DFT results

Q: What does scalar-relativistic MP2 give for the isolated neutral S–Ni diatomic system (lowest electronic state found, relative to the separated-atom limit) (remark: not checked against measurements)?
A: The interaction energy at a separation of 1.2 Å is 17.77 eV, the interaction energy at a separation of 1.3 Å is 9.421 eV, the interaction energy at a separation of 1.4 Å is 4.075 eV, the interaction energy at a separation of 1.5 Å is 0.962 eV and the interaction energy at a separation of 1.6 Å is -0.544 eV.

Q: What does scalar-relativistic MP2 give for the isolated neutral Mn–As diatomic system (lowest electronic state found, relative to the separated-atom limit) (remark: not checked against measurements)?
A: The interaction energy at a separation of 0.4 Å is 2656.6 eV, the interaction energy at a separation of 0.45 Å is 1839.6 eV, the interaction energy at a separation of 0.5 Å is 1313.9 eV, the interaction energy at a separation of 0.6 Å is 732.3 eV, the interaction energy at a separation of 0.7 Å is 443.6 eV and the interaction energy at a separation of 0.8 Å is 275.0 eV.

Q: What does scalar-relativistic LDA give for the isolated neutral H–Zr diatomic system (lowest electronic state found, relative to the separated-atom limit) (remark: not checked against measurements)?
A: The interaction energy at a separation of 0.25 Å is 528.7 eV, the interaction energy at a separation of 0.3 Å is 365.1 eV, the interaction energy at a separation of 0.35 Å is 264.2 eV, the interaction energy at a separation of 0.4 Å is 195.5 eV, the interaction energy at a separation of 0.45 Å is 146.4 eV and the interaction energy at a separation of 0.5 Å is 110.3 eV.

Q: What does scalar-relativistic LDA give for an isolated pair of neutral He and Se atoms (lowest electronic state found, relative to the separate atoms) (remark: not checked against measurements)?
A: The interaction energy at a separation of 0.3 Å is 567.8 eV, the interaction energy at a separation of 0.35 Å is 396.2 eV, the interaction energy at a separation of 0.4 Å is 288.3 eV, the interaction energy at a separation of 0.45 Å is 215.4 eV, the interaction energy at a separation of 0.5 Å is 163.0 eV and the interaction energy at a separation of 0.6 Å is 94.28 eV.